We ran HSE06 on r²SCAN geometries on an O atom (bonded to 2 In and 2 Zn; 2.75 Å from the defect) at an O vacancy holding one H (charge +1; as H on metal; the missing O was bonded to 2 In and 1 Zn; nearest metals Zn at 1.8 Å, In at 2.1 Å, Zn at 2.7 Å, In at 2.7 Å and Zn at 2.9 Å) in amorphous In-Zn oxide (In:Zn = 1:3) (remark: such values missed their lab check; a learned potential made the glass; includes a lasting rearrangement of the glass; the sign means little, as η is near 1) and found that its ¹⁷O quadrupolar coupling constant C_Q is 1.25 MHz.
When the F_O defect in a-In-Ga-Zn-O with a cation ratio of In:Ga:Zn = 1:1:4 (on O site, pre-defect bond distances to Ga/Zn/Zn = 1.82/1.90/1.94 Å) is calculated with DD-PBE0 (remark: a learned potential made the glass; not checked against measurements; one site in one model), the ΔE for filling V_O with ½F2 (q = 0 → +1, EF = E_CBM, negative if favorable) is -3.73 eV and the ΔE for filling V_O with ½F2 (q = +2 → +1, EF = E_CBM, negative if favorable) is -5.10 eV.
When CH3 on fluorinated monoclinic HfO2(-111) with 18.3 F/nm² (adsorbed without dissociation, 0.76/nm²) is calculated with HSE06-D3//r²SCAN+rVV10 (remark: not checked against measurements; the surface is metastable, as it has a lower form), the adsorption energy, negative when adsorption is favourable is -0.33 eV.
We ran transition-state theory on HSE06-D3(BJ)//r²SCAN+rVV10 on the etch step F2(g) → F (on a further Si) + F (on the site's own Si and its neighbour Si), with the surface's Si-Si parted (the first reaction of F2 near the Si-O back bond of (*O)(*Si)(*SiF)SiF; O inserted in one of its back bonds) on Si(100)-(2×1), with one F on each dimer atom (1.18 nm² cell) (remark: r2SCAN+rVV10 missed its lab check on barriers; another bond may react more easily) and found that its log10 of the gas-surface reaction rate per open site in s⁻¹ at 1 Torr and 25 °C, gas phase as the initial state is 3.4, its log10 of the gas-surface reaction rate per open site in s⁻¹ at 1 Torr and 250 °C, gas phase as the initial state is 3.5 and its log10 of the gas-surface reaction rate per open site in s⁻¹ at 1 Torr and 600 °C, gas phase as the initial state is 3.8.
When the reaction HF(g) → HF(surface, split or whole) on Si0.5Ge0.5(100)-(2×1) bearing one H on each dimer atom, following adsorption of 0.8 HF per square nanometre (periodic surface cell, 1.23 nm² in area) is calculated with RPBE//r²SCAN+rVV10 (remark: r2SCAN+rVV10 missed its lab check on metals; a rebuilt layer, which a real surface needn't reach; one random arrangement of the alloy), the integral reaction energy at this coverage, averaged from zero coverage is -0.68 eV.
We ran optB86b-vdW on r²SCAN geometries on dissolved Al in TaC (Fm-3m) (rich limits set by the pure elements or spontaneous vacancies, ignoring other compounds) (remark: not checked against measurements) and found that its equilibrium activation energy for diffusion by the interstitial mechanism, relative to its most stable site (Ta-rich limit) is 9.63 eV and its equilibrium activation energy for diffusion by the interstitial mechanism, relative to its most stable site (C-rich limit) is 10.22 eV.
When single Nb atom on freestanding 1H-phase MoS2 monolayer with both S atoms removed from each of two neighbouring columns is calculated with HSE06+rVV10 on r²SCAN+rVV10 geometries (remark: the same calculation in r2SCAN+rVV10 missed its lab check; a lower state that displaces an atom of the sheet isn't counted), the binding energy at the most stable site, relative to the free atom (positive = bound) is 6.65 eV and the energy at the most stable site relative to an adatom on the pristine sheet is -3.96 eV.
We ran scalar-relativistic LDA on a pair of neutral Li and Pt atoms in vacuum (lowest potential curve found, separated-atom asymptote set to zero) (remark: not checked against measurements) and found that its interatomic potential at 0.125 Å is 9656.5 eV, its interatomic potential at 0.15 Å is 6856.9 eV, its interatomic potential at 0.2 Å is 3785.1 eV, its interatomic potential at 0.25 Å is 2311.3 eV, its interatomic potential at 0.3 Å is 1516.4 eV and its interatomic potential at 0.35 Å is 1036.8 eV.
When gaseous SnCl3(OEt) (name: trichloro(ethoxo)tin) is calculated with PBE0-D3(BJ)//ωB97X-D3(BJ) (remark: not checked against measurements; the ion is at best metastable), the adiabatic IP is 9.65 eV.
We ran binary-encounter-Bethe (BEB) theory on Hartree-Fock orbitals with an ωB97M-V threshold on gaseous CH2I (name: iodomethyl radical) (remark: not checked against measurements) and found that its total electron ionization cross section at 70 eV is 7.89 Å², its total electron ionization cross section at 100 eV is 7.32 Å², its total electron ionization cross section at 200 eV is 5.43 Å², its total electron ionization cross section at 500 eV is 3.02 Å² and its total electron ionization cross section at 1000 eV is 1.79 Å².
We ran HISS on a regular Si-O bond near the interface of SiO2 on GaN(1-100) (1.3 Å into the amorphous SiO2 from interface 1, total charge 0, reaction: Si-O + H2 → Si-H + H-O) (remark: one path at one site in one model; not checked against measurements) and found that its relative energy of the initial state (zero: separated neutral site and H2 gas molecule) is 0.19 eV, its energy at the top of the minimum-energy path relative to the unreacted neutral site and isolated H2 is 3.31 eV and its final-state energy relative to the isolated neutral site and gas-phase H2 is 1.76 eV.
When dissociative ionization of gas-phase SnH3I by electron impact to give SnH3⁺ + I + 2e⁻ is calculated with B2GP-PLYP-D3(BJ)//ωB97X-D3(BJ) (remark: not checked against measurements), the 0 K thermochemical limit for the reaction is 10.36 eV.
We ran r²SCAN+rVV10 on SiMe3(NEt2) adsorbed on bare RuO2(110) (coverage 0.85 per nm², intact) (remark: the slab's magnetism is unchecked; the slab's magnetism is probably much exaggerated; at best metastable, as a reacted form is lower in r2SCAN+rVV10) and found that its shortest H_ads–Ru_surf bond distance is 1.99 angstrom, its largest change in C–H bond distance upon adsorption is 0.072 angstrom, its largest change in Si–C bond distance upon adsorption is 0.034 angstrom and its largest change in C–N bond distance upon adsorption is -0.031 angstrom.
We ran PBE0-D3(BJ)//ωB97X-D3(BJ) on the gas-phase dissociative ionization e⁻ + GeH3Ph → GeH3 + Ph⁺ + 2 e⁻ (remark: not checked against measurements) and found that its 0 K thermochemical limit for the reaction is 11.86 eV.
We ran HSE06 on r²SCAN+rVV10 geometries on AlN with dual cation substitution by Li (4.17%) and V (4.17%) in the layered-hexagonal (h-BN-type) phase, layers held planar (no applied stress, one SQS realization with cell contents Al44Li2V2N48) (remark: this method missed its lab check) and found that its theoretical band gap Eg (counting any defect levels) is 1.44 eV.
When the reaction [C5H7O2]* + Ru(tmm)(CO)3 → [C5H7O2]Ru(tmm)(CO)2* + CO (Ru(tmm)(CO)3 = tricarbonyl(trimethylenemethane)ruthenium) at a full inhibitor layer of acetylacetone (enol) (bound by Hacac → C5H7O2* + ½ H2; 2.7 per nm²) on Co (0001), bare (1.47 nm² of surface per supercell) is calculated with rev-vdW-DF2//r²SCAN+rVV10 (remark: not checked against measurements; the separated products may be too high), the reaction energy between isolated reactants and isolated products is 1.45 eV.
When a freestanding NW (wire axis ∥ [100], D = 1.06 nm) of Ta (tantalum) (Im-3m, #229) (16 atoms in one repeat length) is calculated with r2SCAN meta-GGA (remark: magnetic here, unlike the bulk, perhaps spuriously; another spin state competes), the maximum atomic magnetic moment is 0.07 μB, the algebraically smallest magnetic moment on any atom (largest moment defined as positive) is 0.01 μB and the net total of the atom-resolved magnetic moments (16-atom cell) is 0.76 μB.
When the gas-phase dissociation YCl3(OH2) → YCl2(OH2) + Cl is calculated with PBE0-D3(BJ)//ωB97X-D3(BJ) (remark: not checked against measurements), the bond dissociation energy at 0 K is 5.52 eV.
When Ruddlesden-Popper Ba3Sn2O7 (stress-free, space group I4/mmm, the ideal Ruddlesden-Popper cell's axes a ≤ b, single domain at 0 K and fixed strain) is calculated with DFT (PBEsol), the static relative permittivity along the a axis is 22.2, the b-axis static dielectric constant is 22.2 and the total (ionic + electronic) dielectric constant in the c direction is 15.6.
We ran r²SCAN-D4//ωB97X-D3(BJ) on the gas-phase ion-pair formation e⁻ + ReF3 → ReF2⁺ + F⁻ + e⁻ (remark: not checked against measurements) and found that its 0 K thermochemical limit for the reaction is 10.58 eV.
We ran rev-vdW-DF2 on HCO* → CO* + H* on N/Ti-terminated TiN(100) (remark: this method missed its lab check) and found that its activation energy from the adsorbed reactant is 0.62 eV.
We ran HSE06 on r²SCAN geometries on an O atom (bonded to 3 Ga and 1 Zn; to 3 Ga without the defect; 3.91 Å from the defect) at an O vacancy (charge +2; the missing O was bonded to 1 Ga and 3 Zn; nearest metals Ga at 2.1 Å, Zn at 2.4 Å, Zn at 2.4 Å, Zn at 2.6 Å and Zn at 2.9 Å) in amorphous mixed oxide of indium, gallium and zinc in the atomic proportions 1:3:6 (remark: such values missed their lab check; a learned potential made the glass; includes a lasting rearrangement of the glass) and found that its ¹⁷O quadrupolar coupling constant C_Q is 3.06 MHz.
When randomly distributed O interstitials in TiSi2 (titanium disilicide) (Cmcm, #63) (12.1 defects per 100 lattice sites) is calculated with DFT (PBEsol) (remark: a cell changed shape, which a film might not allow), the typical spacing from one oxygen atom to the closest other oxygen atom is 3.30 angstrom, the typical separation of O from its nearest Ti neighbour is 2.05 angstrom, the typical separation of O from its nearest Si neighbour is 1.69 angstrom, the typical spacing from one titanium atom to the closest other titanium atom is 3.30 angstrom, the typical separation of Ti from its nearest Si neighbour is 2.51 angstrom and the typical spacing from one silicon atom to the closest other silicon atom is 2.51 angstrom.
When the vapor-phase conversion of CuCl and AlH(CH3)2 into CuH and Al(CH3)2Cl by exchange of ligands is calculated with r²SCAN-D4//ωB97X-D3(BJ) (remark: not checked against measurements), the H(TS) − ΣH(isolated starting reactants) at 298 K for step 1 of 2 on the singlet path is -142.5 kJ/mol.